We ran PET-OMat-S (machine-learned potential) on InGaAsSb (Pm) and found that its mean atomic volume is 30 A^3/atom.

We ran GGA-PBEsol on orthorhombic GaSb<sub>3</sub>SeTe<sub>5</sub> (Imm2, orthorhombic) and found that its mean atomic volume is 29 A^3/atom.